DFT results

compound; space group; theory; result
trigonal Ti3SeBr7; P3; HSE; magnitude of the largest Ti magnetic moment within atomic spheres 0.86 μ_B
cubic InAuAg2; F-43m; r²SCAN; "ħω_p 8.38 eV; RMS Fermi velocity 13.8 ×10⁵ m/s; resistivity–mean free path product (ρλ) 9.71 ×10⁻¹⁶ Ω m²"